Calculated properties

According to HISS, the (11-20) surface of Sc2AsSe in R-3m (3.8 Å film) has a work function of 3.19 eV.
At the TM level, the AlWO4 (010) surface in P21/c, monoclinic (9.0 Å slab) shows a work function of 4.63 eV.